1. BAl2P2As (Imm2), (100) surface, 9.2 Å film: PBE+D3(BJ) electron affinity 4.59 eV
2. GeMgN2(11-20) surface (No. 156), 12.8 Å film: PBEsol electron affinity 4.03 eV
3. LuTaO4 (Pc), (010) surface, 10.1 Å film: HSE06 electron affinity 3.00 eV
4. MgSe2Zn(11-20) surface (No. 160), 6.1 Å film: LDA electron affinity 3.76 eV
5. IScSe2Sn(1 0 0) surface (No. 119), 9.0 Å film: BLYP electron affinity 3.95 eV
6. InGaAlN3 (P3m1), (11-20) surface, 9.8 Å film: HSE06@PBE electron affinity 4.06 eV
7. r-BN (R3m), sheet, 1 layer: rev-vdW-DF2 electron affinity 1.68 eV; vs lab value: BN (cubic, F-43m): electron affinity = -0.3 eV
8. Ge2STe(0 1 0) surface (No. 8), 4.0 Å film: PBEsol electron affinity 3.94 eV